DFT results

diamond cubic elemental silicon by HSE06@PBE → calculated band-gap energy 1.15 eV; vs experimental value: band gap = 1.11 eV (300 K)
ordered Sn₀.₅Ge₀.₅Se₂ (space group P3̄m1, #164) by r²SCAN+rVV10 → N(E) within ~0.4 eV of EF 0.197 states/eV per atom